Task: estimate the r2SCAN+rVV10 result for 6.25 cat.% Si-doped tetragonal Hf0.5Zr0.5O2 (P42/nmc) with 1.56% uncompensated O vacancies per O site (fully relaxed, single Hf15Zr15Si2O63 SQS) (remark: the tetragonal cell is distorted, and is tetragonal only on average).
Answer: average AIM (Bader) charge of Si 3.30 e, average AIM (Bader) charge of Hf 2.74 e, average AIM (Bader) charge of Zr 2.62 e and average AIM (Bader) charge of O -1.38 e

Task: estimate the r2SCAN+rVV10 result for Si-doped polar orthorhombic HfO2 (Pca2₁) with Si on 6.25% of cation sites (epitaxial constraint: polar phase (111), biaxial strain +2%, orientation of lowest energy for this phase, 1 SQS, Hf30Si2O64) (remark: the best-oriented polar phase is strongly distorted).
Answer: average AIM (Bader) charge of Si 3.30 e, average AIM (Bader) charge of Hf 2.73 e and average AIM (Bader) charge of O -1.38 e

Task: estimate the r2SCAN+rVV10 result for ZrO2 + 6.25 at.% Si (cation basis), orthorhombic Pbca, antipolar (epitaxial constraint: polar phase (001), biaxial strain 0%, orientation of lowest energy for this phase, 1 SQS, Zr30Si2O64).
Answer: average AIM (Bader) charge of Si 3.28 e, average AIM (Bader) charge of Zr 2.69 e and average AIM (Bader) charge of O -1.36 e